First-principles data

* 1T-VS₂ (P3̄m1): HSE06 hybrid DFT average electron effective mass 0.40 m_0
* KGdMo2O8 (P-1): r2SCAN meta-GGA average electron effective mass 19.00 m_0
* NbFeSb (F-43m): r2SCAN meta-GGA average electron effective mass 0.35 m_0
* cubic ZnCo₂O₄ (Fd3̄m): r2SCAN+U average electron effective mass 0.95 m_0
* scottyite (BaCu₂Si₂O₇): r2SCAN meta-GGA average electron effective mass 9.30 m_0
* triclinic HgH₂F₅ (P1): r2SCAN+rVV10 average electron effective mass 38.00 m_0
* monoclinic BaZrV₂O₈ (C2/m): r2SCAN meta-GGA average electron effective mass 1.20 m_0
* monoclinic InSbSe (Cm): r2SCAN+rVV10 average electron effective mass 0.28 m_0
* monoclinic Ag₂HgSnSe₂S₂ (C2): r2SCAN+rVV10 average electron effective mass 0.08 m_0
* monoclinic Na₃Zn₂SbO₆ (C2/m): r2SCAN meta-GGA average electron effective mass 0.35 m_0
* Ba2LuO3Br (P4/nmm): r2SCAN meta-GGA average electron effective mass 0.75 m_0
* orthorhombic MgTiN₂ (Pnma): r2SCAN meta-GGA average electron effective mass 0.73 m_0
* Co(NO3)2·2H2O (P21/c): r2SCAN+U+rVV10 average electron effective mass 8.00 m_0
* orthorhombic TlCl (Cmcm): r2SCAN+rVV10 average electron effective mass 0.35 m_0; vs experimental value: TlCl (CsCl structure, Pm-3m): electron mass = 0.56 m_e (polaron mass, R point)
* monoclinic C₈H₈ClNO₂ (P2₁): r2SCAN+rVV10 average electron effective mass 5.50 m_0
* trigonal MgSnTeO₆ (P3̄1c): r2SCAN meta-GGA average electron effective mass 0.35 m_0
* Co5FeO12 (C2/m): r2SCAN+U+rVV10 average electron effective mass 2.60 m_0
* AuSbOSe (P21): r2SCAN meta-GGA average electron effective mass 1.50 m_0
* monoclinic CsBaAsSe₄ (P2₁/m): r2SCAN+rVV10 average electron effective mass 0.68 m_0
* triclinic C₆H₁₂N₂O₄Pd (P1̄): r2SCAN+rVV10 average electron effective mass 12.00 m_0
* orthorhombic AgNiF₃ (Cmcm): r2SCAN+U average electron effective mass 0.49 m_0
* monoclinic FrBaNbS₄ (P2₁/m): r2SCAN+rVV10 average electron effective mass 2.90 m_0
* tetragonal CaMgZn₂O₄ (I4̄2m): r2SCAN meta-GGA average electron effective mass 0.32 m_0
* orthorhombic KTa₅O₁₃ (Pbcm): r2SCAN meta-GGA average electron effective mass 3.30 m_0
* KLi2RhF6 (C2/c): r2SCAN meta-GGA average electron effective mass 4.30 m_0
* LaRhH4 (Immm): r2SCAN meta-GGA average electron effective mass 0.21 m_0
* Na4VO4(OH) (Pnma): r2SCAN meta-GGA average electron effective mass 8.00 m_0
* hexagonal Yb₄Mg₃H₁₄ (P6̄2m): r2SCAN meta-GGA average electron effective mass 0.91 m_0
* monoclinic CsCoTiSe₃ (P2₁/m): r2SCAN+rVV10 average electron effective mass 1.20 m_0
* orthorhombic OsOBr₂ (Immm): r2SCAN+rVV10 average electron effective mass 0.26 m_0
* monoclinic Li₂Ni₅O₁₀ (C2/m): r2SCAN+U average electron effective mass 2.40 m_0
* orthorhombic SrLaCuTe₂S (Cmcm): r2SCAN+rVV10 average electron effective mass 0.56 m_0